Computed values

Crystal & System & Functional & Remark & Thermochemical reaction threshold ΔE(0 K) [eV] \\
\hline
gas-phase dissociative ionization e⁻ + SnMeF3 → SnMeF2⁺ + F + 2 e⁻ & - & r2SCAN-D4//ωB97X-D3(BJ) & not checked against measurements & 13.22 \\
gas-phase dissociative ionization e⁻ + MeOCH2CH2OMe → CH3OCH2CH2 + OCH3⁺ (rearranged) + 2 e⁻ & parent molecule: 1,2-dimethoxyethane & CCSD(T)//ωB97X-D3(BJ) & - & 10.76 \\
reaction Fe(CO)$_{2}$(NO)(g) + e⁻ → Fe(CO)(NO)⁺(g) + CO(g) + 2e⁻ & - & B2GP-PLYP-D3(BJ)//ωB97X-D3(BJ) & not checked against measurements; a ground state's spin is unsure & 8.50 \\
the gas-phase dissociative electron attachment e⁻ + ScH(OMe)2 → ScH(OMe) + OCH3⁻ & - & ωB97M-V//ωB97X-D3(BJ) & not checked against measurements & 3.54 \\
gas-phase reaction e + B(NH$_{2}$) → B⁺ + NH$_{2}$ + 2e & - & B2GP-PLYP-D3(BJ)//ωB97X-D3(BJ) & not checked against measurements & 13.97 \\
the gas-phase dissociative ionization e⁻ + NBr3 → NBr2 + Br⁺ + 2 e⁻ & - & B2GP-PLYP-D3(BJ)//ωB97X-D3(BJ) & not checked against measurements & 12.84 \\
HfS⁻ + S dissociation channel of electron attachment to an isolated HfS$_{2}$ molecule & - & ωB97M-V//ωB97X-D3(BJ) & not checked against measurements & 3.30 \\
appearance of I⁺ from gaseous IrI(CO)₂ under electron impact (co-products: Ir(CO)₂ + 2 e⁻) & - & B2GP-PLYP-D3(BJ)//ωB97X-D3(BJ) & not checked against measurements; includes a large, rough spin-orbit shift & 13.22 \\
TaOCl$_{2}$⁻ + Cl dissociation channel of electron attachment to an isolated TaOCl$_{3}$ molecule & - & r2SCAN-D4//ωB97X-D3(BJ) & not checked against measurements & 3.23 \\
dissociative electron attachment to gas-phase SOF$_{4}$ yielding O⁻ and SF$_{4}$ & - & B2GP-PLYP-D3(BJ)//ωB97X-D3(BJ) & not checked against measurements & 2.19 \\
C$_{2}$H$_{5}$⁻ + CH$_{3}$ channel of dissociative attachment to C$_{3}$H$_{8}$ in the gas phase & parent molecule: propane & B2GP-PLYP-D3(BJ)//ωB97X-D3(BJ) & not checked against measurements & 3.99 \\
gas-phase dissociative ionization e⁻ + InCpMe → InCp⁺ + CH3 + 2 e⁻ & - & CCSD(T)//ωB97X-D3(BJ) & not checked against measurements & 8.03 \\
dissociative electron attachment to gas-phase PtI$_{4}$ yielding I⁻ and PtI$_{3}$ & - & B2GP-PLYP-D3(BJ)//ωB97X-D3(BJ) & not checked against measurements & -1.62 \\
gas-phase ion-pair formation e⁻ + SiCpH3 → SiCpH2⁺ + H⁻ + e⁻ & - & PBE0-D3(BJ)//ωB97X-D3(BJ) & not checked against measurements & 9.20 \\
gas-phase dissociative ionization e⁻ + YCl3(NHMe2) → YCl3⁺ + HNMe2 + 2 e⁻ & - & PBE0-D3(BJ)//ωB97X-D3(BJ) & not checked against measurements & 12.07 \\
ReOCl$_{2}$⁺ + Cl + 2e⁻ channel in electron ionization of gaseous ReOCl$_{3}$ & - & ωB97M-V//ωB97X-D3(BJ) & not checked against measurements; a ground state's spin is unsure & 12.20 \\
formation of the SbFCl⁺/Cl⁻ ion pair in electron collisions with free SbFCl$_{2}$ molecules & - & PBE0-D3(BJ)//ωB97X-D3(BJ) & not checked against measurements & 8.45 \\
gas-phase dissociative ionization e⁻ + Sn(dmamp) → Sn + dmamp⁺ (rearranged) + 2 e⁻ & dmamp: 1-dimethylamino-2-methyl-2-propoxo & r2SCAN-D4//ωB97X-D3(BJ) & not checked against measurements; an atom's spin-orbit lowering may be too small & 8.53 \\
formation of the RuF⁺/Cl⁻ ion pair in electron collisions with free RuFCl molecules & - & r2SCAN-D4//ωB97X-D3(BJ) & not checked against measurements & 9.09 \\
gas-phase DEA channel Ru(OH)$_{2}$ + e⁻ → Ru(OH) + OH⁻ & - & CCSD(T)//ωB97X-D3(BJ) & not checked against measurements & 2.36 \\
gas-phase ion-pair formation e⁻ + HfMe(NMe2)2 → Hf(NMe2)2⁺ + CH3⁻ + e⁻ & - & r2SCAN-D4//ωB97X-D3(BJ) & not checked against measurements & 8.75 \\
formation of the CHF$_{2}$CF$_{2}$CF$_{2}$⁺/H⁻ ion pair in electron collisions with free CHF$_{2}$CF$_{2}$CHF$_{2}$ molecules & parent molecule: 1,1,2,2,3,3-hexafluoropropane & r2SCAN-D4//ωB97X-D3(BJ) & not checked against measurements & 12.35 \\
gas-phase dissociative ionization e⁻ + Hf(MeCp)2 → Hf(MeCp)⁺ + MeCp + 2 e⁻ & - & r2SCAN-D4//ωB97X-D3(BJ) & not checked against measurements; a ground state's spin is unsure & 10.32 \\
Al(NH$_{2}$)(g) + e⁻ → Al(g) + NH$_{2}$⁻(g) & - & CCSD(T)//ωB97X-D3(BJ) & not checked against measurements & 3.64 \\